Simulation summary

Co4CuAl5 (P4/mmm) by PET-OMat-S (machine-learned potential) → lowest zone-centre optic mode frequency (negative when imaginary) 96.51 cm⁻¹